formula & system & method & remark & result \\
\hline
wurtzite GaN & Cd–vacancy defect pair (CdGa–VN), charge +2 & r²SCAN & such values missed their lab check & initial-state N 1s core-level binding energy shift relative to the pristine crystal, averaged over 2 atoms at 2.6 Å from the defect center (lower value of 2 inequivalent site types at that distance) 0.29 eV; N 1s BE(defective) − BE(pristine), initial state only, single atom, higher-valued of 2 kinds of site at 2.6 Å from the defect centre 0.37 eV; N 1s XPS binding energy shift from the pristine host (initial-state approximation, one atom 3.3 Å away from the defect center) 1.11 eV; average change in nitrogen 1s binding energy from its perfect-crystal value for 2 atoms 3.4 Å from the defect center (initial-state approximation) 1.12 eV; average change in nitrogen 1s binding energy from its perfect-crystal value for 2 atoms 3.8 Å from the defect center (initial-state approximation) 1.08 eV; average change in nitrogen 1s binding energy from its perfect-crystal value for 2 atoms 4.0 Å from the defect center (initial-state approximation) 1.13 eV \\
wurtzite AlN & Y–N defect pair (Y_Al–N_i), charge +3 & r²SCAN & such values missed their lab check; an unsure alignment & initial-state ΔEB(N 1s), defective minus perfect crystal, for a single atom 3.1 Å from the defect centre (lower signed value of 2 site types there) 0.80 eV; N 1s BE(defective) − BE(pristine), initial state only, single atom, higher-valued of 2 kinds of site at 3.1 Å from the defect centre 0.88 eV; N 1s XPS binding energy shift from the pristine host (initial-state approximation, one atom 3.6 Å away from the defect center) 1.31 eV; N 1s XPS binding energy shift from the pristine host (initial-state approximation, one atom 4.8 Å away from the defect center) 2.24 eV \\